Simulation summary

rev-vdW-DF2 run on Ag_6 on unpassivated Ge(100) p(2×2) (buckled-dimer reconstruction), lowest form found, unreacted with the surface (remark: the same calculation in r2SCAN+rVV10 missed its lab check; may include a change of the surface itself; an atom lies within the surface) finished: adatom detachment energy (one atom, final state an isolated adatom) = 0.29 eV